{"compound": "cleavage of iodine from surface-bound SiBrI₃, with SiBrI₂ and I both staying adsorbed, on tetragonal WSi₂(112) terminated by silicon", "method": "optB88-vdW//rev-vdW-DF2", "remark": "not checked against measurements; an adsorbate has partly split", "reaction energy with each species adsorbed separately [eV]": -0.30}
{"compound": "the reaction cyclo[C(C(C)(CH3))CHCHC(C)CHCH]* + O* → cyclo[C(C(C)(CH3))CHCC(C)CHCH]* + OH* on Ru(10-11)", "method": "RPBE//rev-vdW-DF2", "remark": "not checked against measurements", "reaction energy with each species adsorbed separately [eV]": 0.73}
{"compound": "SiHF₂(ads) → SiHF(ads) + F(ads) on the Mo(321) surface", "method": "r2SCAN+rVV10//rev-vdW-DF2", "remark": "not checked against measurements", "reaction energy with each species adsorbed separately [eV]": -0.71}
{"compound": "reaction Ni(tmeda)Cl2* + SiCl3* → Ni(tmeda)Cl* + SiCl4* on Ni/Si-terminated NiSi(111)", "system": "tmeda: tetramethylethylenediamine", "method": "optB88-vdW//rev-vdW-DF2", "remark": "this method puts whole depositions too far uphill", "reaction energy with each species adsorbed separately [eV]": -0.42}
{"compound": "elementary step CHNC* + * → CH* + CN* on Ir(111)", "method": "rev-vdW-DF2", "remark": "not checked against measurements", "reaction energy with each species adsorbed separately [eV]": -0.62}
{"compound": "reaction NH3* → NH2* + H* on Si-terminated ZrSi2(021) (axes c < a < b)", "method": "RPBE//rev-vdW-DF2", "remark": "not checked against measurements", "reaction energy with each species adsorbed separately [eV]": -0.92}
{"compound": "otherwise H-covered GaN(0001)", "system": "reaction OH* + H* → O* + H2(g) (elimination from an adsorbed fragment; the group's H leaves with the other site's H) at two neighbouring top atoms (Ga-OH and Ga-H), H on three top atoms in four, 1.05 nm² cell", "method": "RPBE//r2SCAN+rVV10", "remark": "not checked against measurements; the surface rearranged as it relaxed", "reaction energy to the separated products [eV]": 0.96, "pre-desorption reaction energy (to adsorbed products) [eV]": 1.03, "E_des of the gaseous product [eV]": -0.07}
{"compound": "the reaction CHC* → C2* + H* on Si-terminated C54-TiSi2(111)", "method": "rev-vdW-DF2", "remark": "not checked against measurements", "reaction energy with each species adsorbed separately [eV]": 0.40}